DFT results

We ran r²SCAN on HSE06 geometries on Fe_Si in β-Si₃N₄ (charge 0, spin 2, about Cs symmetry, nucleus: N with 3 Si at 1.73 to 1.74 Å, 4.45 Å from the atom with the most spin) (remark: the ground state is unsure; in a test radical the isotropic part was over 25% off the all-electron value) and found that its isotropic part of the nitrogen-14 hyperfine tensor is -0.36 MHz and its nitrogen-14 anisotropic hyperfine parameter (A∥ − a)/2 is -0.27 MHz.
We ran PBEsol on HSE06 geometries on Ga_N in α-GaN (charge +2, spin 1, about C3v symmetry, nucleus: N with 4 Ga at 1.89 to 2.00 Å, 3.15 Å from the atom with the most spin, mean of 3 alike) and found that its isotropic part of the nitrogen-14 hyperfine tensor is 1.39 MHz, its nitrogen-14 anisotropic hyperfine parameter (A∥ − a)/2 is 0.30 MHz, its quadrupolar coupling constant C_Q for nitrogen-14 is -0.63 MHz and its spin-up minus spin-down electron count in the atom's Voronoi cell is 0.014 electrons.
We ran DD-PBE0 on HSE06 geometries on v_N–O_N in wurtzite AlN in P6₃mc (charge -1, spin 1/2, about Cs symmetry, nucleus: N with 4 Al at 1.88 to 2.01 Å, 2.01 Å from the atom with the most spin, mean of 2 alike) and found that its isotropic part of the nitrogen-14 hyperfine tensor is 19.5 MHz, its nitrogen-14 anisotropic hyperfine parameter (A∥ − a)/2 is 1.59 MHz, its quadrupolar coupling constant C_Q for nitrogen-14 is 0.65 MHz and its spin-up minus spin-down electron count in the atom's Voronoi cell is 0.037 electrons.